Computed values

We ran PBEsol ΔSCF on r²SCAN+rVV10 geometries on an N atom (in C12H33HfN4; bonded to 2 C and Hf; one of 3 alike) of reacted Hf(NEtMe)4 (turned into C12H33HfN4 (with H from the slab, on O)) on alpha-quartz SiO₂(0001) bearing 9.7 geminal silanol groups per square nanometer (at a coverage of 0.70/nm²) (remark: not checked against measurements; other products may be lower) and found that its N 1s CLS (reference: N bound to 2 C and 1 Hf in gas-phase TEMAHf) is -0.14 eV.
We ran DFT-HSE06 on vanadium replacing gallium in ZnInGaO₄ (indium gallium zinc oxide) (R3m) (remark: this method missed its lab check on levels) and found that its luminescence band width at 300 K for capture of an electron by the defect with charge +2 is 0.72 eV.